tetragonal BiCu2NpO2S2 (P4mm) by r²SCAN → Np local moment 3.35 μB
rhombohedral Y2Cr2Ni15 (R-3m) by r²SCAN → Y local moment -0.07 μB
tetragonal NaSr2AmTi4O12 (P-42m) by r²SCAN → Am local moment 5.55 μB
monoclinic K2CrF8 (C2/m) by r²SCAN → Cr local moment 0.83 μB
Cs2CoPu3O12 (P-1) by r²SCAN+U → Co local moment 2.84 μB
monoclinic Na2CrF8 (C2/m) by r²SCAN → Cr local moment 0.85 μB
PuNI (P4/nmm) by r²SCAN+rVV10 → Pu local moment 3.66 μB, N local moment -0.23 μB, I local moment -0.05 μB
tetragonal BaFeCm2S5 (I4cm) by r²SCAN → Fe local moment -3.18 μB, site-projected magnetic moment of curium 6.66 μB
cubic RbBaFeH6 (F-43m) by r²SCAN → Fe local moment 0.86 μB
orthorhombic CaNi2(O2)(PO4)2 (Fddd) by r²SCAN+U → Ni local moment 1.57 μB
Sr7Ca2 (P-31m) by r²SCAN → Ca local moment -0.03 μB
cubic Mg3CoNi2 (Fd-3m) by r²SCAN → Ni local moment 0.42 μB
rhombohedral K6FeF12 (R-3) by r²SCAN+U → Fe local moment 4.11 μB
rhombohedral Li4Pu3S8 (R-3m) by r²SCAN → Pu local moment 4.03 μB
monoclinic K2NpSnBr8 (P2/m) by r²SCAN+rVV10 → Np local moment 2.99 μB
monoclinic Li4SnOsO6 (C2) by r²SCAN → Os local moment 0.99 μB
Rb3Y3USe8 (R-3m) by r²SCAN+rVV10 → U local moment 2.00 μB
monoclinic Rb2AmO3 (C2/m) by r²SCAN → Am local moment 4.71 μB
orthorhombic Tl2PuS2Cl2 (Cmcm) by r²SCAN+rVV10 → Pu local moment 3.96 μB
trigonal Cu2GaRuO4 (P-3m1) by r²SCAN → Ru local moment 0.67 μB
hexagonal CeHTe (P6_3/mmc) by r²SCAN → Ce local moment 0.95 μB
RbCoUS3 (Cmcm) by r²SCAN → Co local moment 1.93 μB, U local moment -1.99 μB
orthorhombic V3Co2Pt2 (Cmmm) by r²SCAN → Co local moment -1.48 μB
tetragonal RaFeCm2S5 (I4cm) by r²SCAN → Fe local moment -3.20 μB, site-projected magnetic moment of curium 6.67 μB
cubic Fr2LiAmCl6 (Fm-3m) by r²SCAN+rVV10 → Am local moment 5.72 μB
tetragonal CoRhTaO6 (P4_2nm) by r²SCAN+U → Co local moment 0.03 μB, Rh local moment 0.45 μB
Na2CePuSe4 (P2/m) by r²SCAN+rVV10 → Ce local moment 1.01 μB, Pu local moment 4.83 μB
orthorhombic ZnFe(O2)F5 (Imma) by r²SCAN+U → O local moment 0.56 μB
monoclinic Ba3NS (C2/c) by r²SCAN+rVV10 → N local moment -0.01 μB
cubic KCeB12 (Fm-3m) by r²SCAN → Ce local moment 0.99 μB
Fr2YbAgF6 (Fm-3m) by r²SCAN → Yb local moment 0.94 μB
Yb4Rh7As6 (Im-3m) by r²SCAN → Yb local moment 0.40 μB